Simulation summary

With GGA-PBEsol, we obtain for wurtzite Al₀.₆₇Sc₀.₃₃N with substitutional Zn (4.17% of cations) and substitutional O (4.17% of anions) (zero stress, one Al₃₀Sc₁₆Zn₂N₄₆O₂ SQS supercell, coherent switching path through the planar layered-hexagonal structure) (remark: the same calculation in r2SCAN+rVV10 missed its lab check; real films switch at far lower fields) an intrinsic coercive field from the path's steepest slope (forward) of 8.7 MV/cm and an intrinsic coercive field from the path's steepest slope (backward) of 8.8 MV/cm.
Calculations on polar o-Hf₀.₇₅Zr₀.₂₅O₂ with 12.5% of the cations replaced by Y and 3.12% of the O sites left vacant as compensation (all stresses relaxed to zero, one SQS model Hf₂₁Zr₇Y₄O₆₂, homogeneous (not domain-wall) switching with polar and spacer layers swapped) with GGA-PBEsol (remark: the same calculation in r2SCAN+rVV10 missed its lab check; real films switch at far lower fields) yield an intrinsic coercive field from the path's steepest slope (forward) of 7.6 MV/cm and an intrinsic coercive field from the path's steepest slope (backward) of 1.7 MV/cm.
Calculations on polar o-HfO₂ with 6.25% of the cations replaced by Er and 1.56% of the O sites left vacant as compensation ((111) film, -2% biaxial strain, Hf₃₀Er₂O₆₃ SQS cell, homogeneous polarization switching with polar and spacer layers interchanged) with r2SCAN+rVV10 (remark: this method missed its lab check; real films switch at far lower fields) yield an intrinsic coercive field from the path's steepest slope (forward) of 12.2 MV/cm and an intrinsic coercive field from the path's steepest slope (backward) of 11.0 MV/cm.
With GGA-PBEsol, we obtain for polar orthorhombic (Pca21) Hf0.5Zr0.5O2 with Ba on 6.25% of the cation sites and W on 6.25% of the cation sites (stress-free, one quasi-random Hf14Zr14Ba2W2O64 cell, uniform polarization reversal through the tetragonal structure) (remark: the same calculation in r2SCAN+rVV10 missed its lab check; the tetragonal structure is distorted; real films switch at far lower fields) an intrinsic coercive field from the path's steepest slope (forward) of 10.1 MV/cm and an intrinsic coercive field from the path's steepest slope (backward) of 11.9 MV/cm.
Calculations on polar orthorhombic ZrO₂ (space group Pca2_1) with 6.25% of the cations replaced by Sr and 6.25% by Mo (zero stress, single Zr₂₈Sr₂Mo₂O₆₄ SQS, homogeneous polarization switching via Pbcm, O ions crossing the cation planes) with r2SCAN+rVV10 (remark: this method missed its lab check; real films switch at far lower fields) yield an intrinsic coercive field from the path's steepest slope (forward) of 13.1 MV/cm and an intrinsic coercive field from the path's steepest slope (backward) of 12.3 MV/cm.
With r2SCAN+rVV10, we obtain for polar orthorhombic (Pca21) Hf₀.₅Zr₀.₅O₂ with La on 3.12% of the cation sites and H on 1.56% of the anion sites (cell relaxed to zero stress, single Zr₁₆Hf₁₅LaO₆₃H SQS, all units switched together via the tetragonal structure) (remark: this method missed its lab check; real films switch at far lower fields) an intrinsic coercive field from the path's steepest slope (forward) of 13.5 MV/cm and an intrinsic coercive field from the path's steepest slope (backward) of 12.7 MV/cm.
With GGA-PBEsol, we obtain for wurtzite GaN with 8.33% Mg and 8.33% Si on the cation sublattice ((0001) film with ε_xx = ε_yy = +2% in the film plane, one Ga₄₀Mg₄Si₄N₄₈ SQS supercell, all dipoles reversed together via the layered hexagonal structure) (remark: the same calculation in r2SCAN+rVV10 missed its lab check; real films switch at far lower fields) an intrinsic coercive field from the path's steepest slope (forward) of 34.2 MV/cm and an intrinsic coercive field from the path's steepest slope (backward) of 33.2 MV/cm.
With r²SCAN, we obtain for polar orthorhombic (Pca21) ZrO2 with uncompensated vacancies on 3.12% of the O sites ((111) film at +2% biaxial strain, Zr32O62 cell, uniform polarization reversal with the polar and spacer layers swapping roles) (remark: the same calculation in r2SCAN+rVV10 missed its lab check; real films switch at far lower fields) an intrinsic coercive field from the path's steepest slope (forward) of 7.9 MV/cm and an intrinsic coercive field from the path's steepest slope (backward) of 4.1 MV/cm.